TASK gives an InN3ScY(100) slab (space group P4/nmm) (t_film = 9.9 Å) an electron affinity (EA) of 2.14 eV. N12 gives BaCa2Mg (space group C2/m) an electronic density of states near the Fermi level (within about 0.4 eV) of 1.164 states/eV per atom. r²SCAN+D3(BJ) predicts that TaTi3W4 (space group Cmm2) has an electronic density of states near the Fermi level (within about 0.2 eV) of 1.130 states/eV per atom. optPBE-vdW predicts that an ordered NaBr0.2I0.8(001) slab (space group I4/mmm) (t_film = 15.8 Å) (remark: doubtful: it includes the strain energy of another functional's geometry) has a surface energy of 0.20 J/m^2.